Computed values

When ZnAuZrSc (P4mm) is calculated with DFT-PBEsol, the a-axis length is 3.326 Å and the lattice constant c is 6.660 Å.
We ran DFT (r2SCAN) on the (010) surface of Li4CuNCl2 (Immm) (14.7 Å film) and found that its surface energy is 0.4 J/m².
When SnGe5 (P21) is calculated with DFT-PBEsol, the theoretical maximum gap around the Fermi energy is 0.201 eV and the theoretical ε(lowest unoccupied) − ε(highest occupied) is 0.201 eV.
When the neutral point defect F_i in PdTlF3 (Pm-3m) (40-atom supercell) is calculated with DFT-PBEsol, the average DOS within approximately ±0.4 eV of the Fermi level is 0.291 states/eV per atom.